Computed values

At the PBEsol+D3 level, the (0 1 0) surface of Lu2Si2O7 in P21/c (film thickness 10.6 Å) (remark: doubtful: it includes the strain energy of another functional's geometry) shows a surface energy per unit area of 1.47 J m⁻².
At the r2SCAN+SOC level, a neutral Zr vacancy in MgZrGa6 in P4/mmm (32-atom cell) shows a D(E) averaged from about 0.4 eV below to about 0.4 eV above EF of 0.359 states/eV per atom.
According to r2SCAN meta-GGA, the (100) surface of TaNi5 in C2/m (3.8 Å film) has an electron work function of 4.72 eV.
At the r2SCAN meta-GGA level, MnPdPt4 in C2/m (remark: not the ground state) shows a Poisson's ratio from the Hill-averaged bulk and shear moduli of 0.359, a polycrystalline longitudinal sound velocity of 4.253 km/s, a polycrystalline shear wave velocity of 1.996 km/s and a Debye temperature (elastic) of 270.6 K.
At the PBEsol+SOC level, FeSi2 in P4/mmm shows a D(E) averaged from about 0.4 eV below to about 0.4 eV above EF of 0.419 states/eV per atom.
According to r2SCAN meta-GGA, YZn2Ga2 in I4/mmm has a theoretical bandgap energy of 0.00 eV.
At the DFT (PBEsol) level, the (1 0 0) surface of ordered Ga0.2Al0.8Sb in I-4m2 (film thickness 6.5 Å) (remark: doubtful) shows an electron work function of 4.86 eV.
According to r2SCAN+rVV10, neutral interstitial Cu in Sc4ZrCu in P4/mmm (24-atom supercell, referenced to the pure elements) has an E_form of 0.62 eV.
At the MACE-MPA-0 (machine-learned potential) level, the (0 0 1) surface of CoNi2Al2 in I4/mmm (film thickness 21.5 Å) shows a surface energy per unit area of 2.92 J m⁻².
At the r2SCAN meta-GGA level, the (0 1 0) surface of ordered Sc2S2.5Se0.5 in C2/m (film thickness 3.7 Å) shows a surface energy per unit area of 0.65 J m⁻².
According to r2SCAN meta-GGA, the neutral Ba vacancy in BaAg2Sn3 in P6/mmm (36-atom supercell, referenced to the pure elements) (remark: doubtful) has an E_form of 2.76 eV.
At the DFT (PBEsol) level, substitutional Pb on the Sb site in Ti6VSb2 in P-62m (1 out of 6) shows a substitution energy of 1.31 eV.